At the r2SCAN+rVV10 level, In₂ZrBr₆ in I4/m, #87 shows a theoretical Kane energy of the transition across the least direct gap of 0.17 eV.
According to r2SCAN+rVV10, RbMgSb in P4/nmm, #129 has a theoretical Kane energy of the transition across the least direct gap of 0.00 eV and a theoretical height of the onset of absorption above the band gap of 0.39 eV.
According to DFT-r2SCAN, NaMg₄AlP₄ in P3̄m1, #164 (gap: HSE06, wavelength: 589, thickness: 500) has a theoretical Kane energy of the transition across the least direct gap of 0.04 eV.
At the r2SCAN+rVV10 level, wurtzite carborundum shows a theoretical Kane energy of the transition across the least direct gap of 0.00 eV.
According to r2SCAN+rVV10, gallium(II) oxide in Pbca, #61 has a theoretical Kane energy of the transition across the least direct gap of 4.48 eV.
According to DFT-r2SCAN, potassium pyrosulphate in C2, #5 has a theoretical Kane energy of the transition across the least direct gap of 0.01 eV.
At the r2SCAN+rVV10 level, Ra₃Ga₂Se₆ in C2/c, #15 shows a theoretical Kane energy of the transition across the least direct gap of 1.94 eV.
At the r2SCAN+rVV10 level, 2H-stannic sulfide in P3̄m1, #164 shows a theoretical Kane energy of the transition across the least direct gap of 0.19 eV.
At the r2SCAN+rVV10 level, vacancy-ordered double perovskite rubidium hexaiodoplatinate(IV) shows a theoretical Kane energy of the transition across the least direct gap of 0.00 eV and a theoretical height of the onset of absorption above the band gap of 0.72 eV.
At the DFT-r2SCAN level, Na₄SbH in Cmc2₁, #36 shows a theoretical Kane energy of the transition across the least direct gap of 1.61 eV and a theoretical height of the onset of absorption above the band gap of 0.33 eV.
According to DFT-r2SCAN, CaSnS₂ in P4/nmm, #129 has a theoretical Kane energy of the transition across the least direct gap of 2.21 eV and a theoretical height of the onset of absorption above the band gap of 0.02 eV.
According to r2SCAN+rVV10, wurtzite-derived Mg₂SbN₃ (gap: HSE06, wavelength: 589, thickness: 500) has a theoretical Kane energy of the transition across the least direct gap of 0.60 eV.